DFT results

a-SiO2 slab with 4.1 surface OH per nm², reaction [C4H12NSi]* + Ru(PhEt)(Et-chd) → [C4H12NSi]Ru(PhEt)* + Et-chd (Ru(PhEt)(Et-chd) = (1-ethyl-1,4-cyclohexadiene)(ethylbenzene)ruthenium) at a full inhibitor layer of bis(dimethylamino)dimethylsilane (bound by SiMe2(NMe2)2 + H* → SiC4H12N* + C2H7N; 2.1 per nm²), surface cell area 1.45 nm², p = 10 Pa | transition-state theory on r²SCAN+rVV10 (remark: not checked against measurements; a spectator ligand has slipped on or left its metal; from a constrained structure, not a true saddle; one patch of a glass that a learned potential made; the slab has a lower form; the true top may be higher; with estimated vibrations) | log10 of the prefactor of the reaction from the adsorbed state in s⁻¹ (250 °C): 13.0 | log10 of the rate constant of the reaction from the adsorbed state in s⁻¹ (250 °C): -21.1